HSE06 run on RuNi4Al5 (P4/m), (101) surface, 10.7 Å film finished: WF = 4.54 eV
HISS run on CaAuBi2 (P4/nmm, no. 129), (101) surface plane, 12.6 Å film finished: WF = 4.31 eV
PBEsol run on Ag3Cu, thin (110)-oriented layer, about 8 Å thick ({100} on the underlying cubic axes), with Au for the outermost Ag finished: WF = 4.93 eV
PBEsol run on Ti3AsSe3 (P63/m, no. 176), (0001) surface plane, 5.3 Å film finished: WF = 4.53 eV
r2SCAN run on RbKAu2 (Amm2), (010) surface, 14.1 Å film finished: WF = 2.38 eV
HSE06 run on Sc2HfRu3 (P4/mmm, no. 123), (101) surface plane, 6.0 Å film (remark: doubtful) finished: WF = 3.56 eV
HSE06 run on CaScAu4 (P4/mmm, no. 123), (101) surface plane, 13.3 Å film finished: WF = 4.15 eV
WC run on NbW2Mo (F-43m, no. 216), (110) surface plane, 4.5 Å film finished: WF = 4.21 eV
r2SCAN run on Tm, (001) film, about 8 Å thick, with Y for the outermost Tm (remark: doubtful) finished: WF = 3.07 eV
r2SCAN+SOC run on Ti3TaC2N2 (R-3m, no. 166), (11-20) surface plane, 6.1 Å film finished: WF = 3.73 eV
PBEsol run on ScTi4Rh5 (P4/mmm, no. 123), (110) surface plane, 8.4 Å film finished: WF = 4.21 eV
HSE06 run on Fe2Ir3Zn (P4/mmm, no. 123), (110) surface plane, 3.8 Å film (remark: doubtful) finished: WF = 4.93 eV
PBEsol run on PdCuGa (I4mm, no. 107), (100) surface plane, 7.7 Å film finished: WF = 4.56 eV
r2SCAN run on YSc2Cu, (110) film, about 8 Å thick (on the ordered crystal's own axes) finished: WF = 3.38 eV
r2SCAN run on Ta5Nb2Ni6, thin (10-11)-oriented layer, about 8 Å thick (on the ordered crystal's own axes), with Mo for the outermost Nb finished: WF = 4.49 eV
optB88-vdW run on Hf2AlB6 (P6/mmm, no. 191), (10-10) surface plane, 4.6 Å film finished: WF = 4.62 eV
HSE06 run on Y2Zn2Al, thin (100)-oriented layer, about 10 Å thick (on the ordered crystal's own axes), with Gd for the outermost Y finished: WF = 2.77 eV
rev-vdW-DF2 run on Ta3Nb8 (C2/m, no. 12), (001) surface plane, 12.4 Å film finished: WF = 4.15 eV
r2SCAN+SOC run on Ag2CuSbSe4 (I-42m, no. 121), (100) surface plane, 14.3 Å film finished: WF = 5.09 eV
PBEsol run on Ru4Pt3 (I4/mmm, no. 139), (110) surface plane, 3.8 Å film finished: WF = 5.45 eV
HSE06 run on La3Pd2Au3 (Cmcm, no. 63), (010) surface plane, 10.5 Å film finished: WF = 2.79 eV
WC run on Mg2Ir2Al (Immm, no. 71), (010) surface plane, 5.6 Å film finished: WF = 3.91 eV
r2SCAN run on V9W (P21/m, no. 11), (100) surface plane, 14.0 Å film finished: WF = 3.89 eV
PBEsol run on BaSrCuGe, thin (11-20)-oriented layer, about 9 Å thick (on the ordered crystal's own axes), with Ca for the outermost Ba finished: WF = 3.01 eV
PBEsol run on YMn2Ga4 (I4/mmm, no. 139), (101) surface plane, 4.0 Å film finished: WF = 4.64 eV
vdW-DF3-opt2 run on Sc4GaC2Sb (P-6m2, no. 187), (11-20) surface plane, 6.6 Å film (remark: doubtful) finished: WF = 3.24 eV
mBEEF run on ZrPS (P4/nmm, no. 129), (100) surface plane, 8.9 Å film finished: WF = 4.38 eV
LDA run on Ag3Sn, thin (0001)-oriented layer, about 7 Å thick, with Bi for the outermost Sn (remark: doubtful) finished: WF = 4.61 eV
optB88-vdW run on Ba2SrZn, thin (110)-oriented layer, about 8 Å thick finished: WF = 1.01 eV
HSE06 run on CrPdP, thin (10-10)-oriented layer, about 11 Å thick finished: WF = 4.41 eV
r2SCAN run on Mg4La5Al (P4/mmm, no. 123), (110) surface plane, 5.5 Å film finished: WF = 2.94 eV
HSE06 run on Ta2Te2Se, neutral Se vacancy in a sheet, 30-atom cell (remark: doubtful) finished: WF = 4.70 eV